Calculated properties

Within r2SCAN, a (120)-oriented Ag₂GeO₃ surface (P2₁2₁2₁) is found to have an ionization potential (IP) of 5.9 eV.